Simulation summary

compound & symmetry & system & theory & remark & result \\
\hline
a-HfO$_2$ (6.7 OH/nm²) & - & reaction C6H5S* + H* → PhSH at a full inhibitor layer of benzenethiol (bound by PhSH + OH* → C6H5S* + H2O; 4.2 per nm²), 1.19 nm² cell & transition-state theory on HSE06-D3(BJ)//r2SCAN+rVV10 & r2SCAN+rVV10 missed its lab check on layers' densities and losses; one patch of a glass that a learned potential made & Arrhenius activation energy of the forward reaction (250 °C) 0.51 eV; log10 of the rate constant of the forward reaction in s⁻¹ (250 °C) 8.1; log10 of the reverse rate constant in s⁻¹ (250 °C) 10.4; Arrhenius activation energy of desorption of the gaseous product (250 °C) 1.25 eV; log10 of the rate constant of desorption of the gaseous product in s⁻¹ (250 °C) 6.1 \\
gaseous Cu(CNMe)⁺ & - & singlet, cation of: (methyl isocyanide)copper & ωB97X-D3(BJ) & - & Cu-C distance (center to ligand) 1.898 Å \\
wurtzite ZnO with Ti on 4.17% of the cation sites and compensating vacancies on 4.17% of the cation sites & - & stress-free, one quasi-random Zn44Ti2O48 cell & LDA & not checked against measurements & electromechanical coupling kt² 9.1 % \\
InP(110) slab, initially bare, with F surface coverage of 2.7 atoms per square nanometre & - & reaction HF(g) → F(surface) + 1/2 H2(g), 1.47 nm² cell & RPBE//r2SCAN+rVV10 & r2SCAN+rVV10 missed its lab check on metals; a rebuilt layer, which a real surface needn't reach & mean reaction energy (from zero up to this coverage) -0.43 eV \\
non-crystalline In–Ga–Zn oxide with [In]:[Ga]:[Zn] = 2:1:1 & - & O atom (bonded to 1 In and 2 Ga; 3.08 Å from the defect) at an O vacancy (charge 0; the missing O was bonded to 1 In, 1 Ga and 2 Zn; nearest metals In at 1.5 Å, Ga at 1.8 Å, Zn at 1.8 Å, Zn at 2.8 Å and Ga at 3.7 Å) & LAK on r2SCAN geometries & such values missed their lab check; a learned potential made the glass & quadrupole coupling C_Q of ¹⁷O 5.26 MHz \\
NH$_2$ adlayer/ε-TaN(10-11) (N-terminated) & - & 1.12 nm² cell & optB88-vdW//rev-vdW-DF2 & not checked against measurements; lies above a mixture of thinner and denser layers in rev-vdW-DF2 & mean formation energy per adsorbate (5.4 per nm², against NH3(g) and H2(g)) -1.64 eV \\
Σ3 (111)[1-10] symmetric tilt grain boundary in CsCl-type NiAl & - & - & r2SCAN & - & shortest Al-Al distance 2.83 Å; shortest Al-Ni distance 2.34 Å; shortest Ni-Ni distance 2.36 Å \\
hydroxylated w-ZnO(10-10) with terminal OH, bridging OH and H$_2$O coverages of 3.0, 3.0 and 3.0 nm⁻² respectively & - & band of the rock of OH2 bonded to Zn (mixed with the wag of OH2 bonded to Zn; bend of OH bonded to three Zn; 4 modes per cell), 1.3 nm² cell & r2SCAN+rVV10 & not checked against measurements & infrared intensity (per cell, field normal to the surface) 72 km/mol \\
α-quartz SiO$_2$ & P3$_2$21 & As substituting for Si, net spin 1 μB at charge 0 and 0 μB at charge -1 & r2SCAN + one-dimensional multiphonon theory with HSE06 coupling & one charge is never the lowest (negative U); such values missed their lab check badly, and real capture can be far faster & direct multiphonon capture cross-section at 300 K (electron capture at charge 0) 5.4e-17 cm² \\
Al & Fm-3m & in tension along [211], other stresses relaxed & PBEsol & past the first instability in r2SCAN & true tensile stress (at 15% tensile strain) 7.30 GPa; true tensile stress (at 17.5% tensile strain) 7.43 GPa; true tensile stress (at 20% tensile strain) 7.37 GPa; true tensile stress (at 22.5% tensile strain) 7.12 GPa \\
alpha-Al$_2$O$_3$ & R-3c & Ni in an interstitial position, in its lowest form at each charge & HSE06 & not checked against measurements & relaxation volume (charge +1, Fermi level at the valence band top) 10.5 Å³; relaxation volume (charge +1, Fermi level at the conduction band bottom) 18.7 Å³ \\
Nb_Ta point defect in R3c LiTaO$_3$, located at the 180° domain wall with wall plane (11-20) & - & the Y wall, charge 0, defect at (0, 0, 0) of the non-polar parent's rhombohedral cell, one defect per 81 Å² of wall & r2SCAN+rVV10 & not checked against measurements & barrier for the wall to step through the defect (easier direction) 0.142 eV; barrier for the wall to step through the defect (harder direction) 0.142 eV; highest overall climb for the wall to pass the defect (easier direction) 0.173 eV; highest overall climb for the wall to pass the defect (harder direction) 0.173 eV; barrier for the same area of wall without the defect 0.130 eV \\